{"formula": "tetragonal CuTiGe", "sg": "I4/mmm", "xc": "DFT-HSE06", "volume [Å³/atom]": 14.5}